Computed values

Within HSE06, the Cl(N) defect in epsilon-TaN (P-62m) (substituted fraction x = 1/18) (remark: doubtful: it includes the strain energy of another functional's geometry) is found to have a substitutional energy of 6.95 eV.
a (0001)-oriented Mg2Ga surface (P63/mmc) (14.4 Å thick film) was studied in PBEsol, where its mean density of states in a window of roughly ±0.2 eV centred on EF equals 0.386 states/eV per atom.
Within HSE06, Sc2Fe4SiGeC2 (Amm2) is found to have a mean density of states in a window of roughly ±0.4 eV centred on EF of 0.441 states/eV per atom and a mixing energy relative to ScFe2SiC and ScFe2GeC in the Cmcm structure of 163.2 meV atom⁻¹.
Within vdW-DF-C09, the (110) surface of Sc5RuPd4 (P4/mmm) (9.1 Å film) (remark: doubtful) is found to have a mean density of states in a window of roughly ±0.2 eV centred on EF of 0.609 states/eV per atom.
Within HSEsol, a (110)-oriented CaMgAgGa surface (F-43m) (9.8 Å thick film) is found to have a WF of 3.19 eV.
Within PBEsol, the Co(Mg) defect in MgTa2O6 (P42/mnm) (substituted fraction x = 1/4) is found to have a net spin magnetic moment per cell of 3 μ_B and a maximum local spin moment of 2.518 μ_B.
Within HSEsol, a (101)-oriented Ta4NiP surface (P4/mcc) (5.7 Å thick film) (remark: doubtful: it includes the strain energy of another functional's geometry) is found to have a surface energy γ of 2.94 J m-2.
a (101)-oriented TlSe-type TlInTe2 surface (I4/mcm) (5.4 Å thick film) was studied in LDA, where its E_vac − E_CBM equals 4.24 eV.
LiH3SO (C2/m) was studied in HSE06+D3, where its average volume per atom equals 11.4 Å3/atom.
CrAl8 (I4/mmm) was studied in r2SCAN+SOC, where its magnetic moment equals 0.35 μ_B/atom.
The Vac(Cs)^{×} defect (10-fold site) in Cs3CdBr5 (I4/mcm) (36-atom supercell) was studied in r2SCAN, where its mean outward relaxation of the nearest neighbours around the defect equals 0.227 Å and its maximum host-atom displacement equals 0.373 Å.
Within HLE17, a (100)-oriented AlB2PAs2 surface (Imm2) (8.8 Å thick film) is found to have an IP of 6.59 eV.
Within PBEsol, a (110)-oriented In2Ge surface (Fm-3m) (11.9 Å thick film) is found to have a WF of 4.15 eV.
Within DD-PBE0, the H(i)^{×} defect in KTlCl2 (R-3m) (28-atom supercell) is found to have a calculated largest Eg near the Fermi energy of 4.436 eV, a calculated E_LUMO − E_HOMO of 4.436 eV and a net spin magnetic moment per cell of 1 μ_B.
NbRu6Al5 (Immm) was studied in MACE-MPA-0 (machine-learned potential), where its Hill shear modulus equals 120.7 GPa, its VRH Young's modulus equals 305.1 GPa, its isotropic Poisson ratio (VRH) equals 0.264, its aggregate compressional wave velocity VP equals 6.791 km s⁻¹, its polycrystalline transverse sound velocity equals 3.845 km s⁻¹ and its θD from the mean sound velocity equals 526.4 K.
Within OFR2, In substituting for Mg (next to 8 Mg and 4 Sc) in Mg5Sc4 (I4/mmm) (5% In) is found to have a mean density of states in a window of roughly ±0.4 eV centred on EF of 0.962 states/eV per atom.
a (110)-oriented HfMoO4 surface (I41/amd) (3.5 Å thick film) was studied in HISS (remark: doubtful: it includes the strain energy of another functional's geometry), where its surface energy γ equals 1.27 J m-2.
Within r2SCAN, the Vac(Ba)^{×} defect (site 2 of 2) in Ba3Sc2BiO9 (P-3m1) (30-atom supercell) is found to have a mean density of states in a window of roughly ±0.4 eV centred on EF of 0.783 states/eV per atom.
Within r2SCAN+rVV10, the (100) surface of Mg2Cd3Se2Te3 (Imm2) (4.5 Å film) is found to have an E_vac − E_CBM of 3.51 eV.
a (110)-oriented Nb8Ge surface (Fmmm) (8.3 Å thick film) was studied in HISS, where its calculated Eg equals 0.00 eV.
a (110)-oriented Zr4N surface (Cmce) (11.1 Å thick film) was studied in HSE06, where its WF equals 2.91 eV.
Zn substituting for Al (site 1 of 2) in Ga4Al2N3P3 (P2) (1 in 8) was studied in r2SCAN (remark: doubtful), where its substitutional energy equals 1.76 eV.
Within MS2, Si substituting for Ga (site 6 of 6) in Ga3PAsSb (Pm) (1 in 12) (remark: doubtful: it includes the strain energy of another functional's geometry) is found to have a substitutional energy of 1.41 eV.
Within PBEsol, WC-type ZrSe is found to have an elastic constant C44 of 132.2 GPa, an isotropic Poisson ratio (VRH) of 0.245, an aggregate compressional wave velocity VP of 5.731 km s⁻¹, a polycrystalline transverse sound velocity of 3.330 km s⁻¹ and a θD from the mean sound velocity of 409.0 K.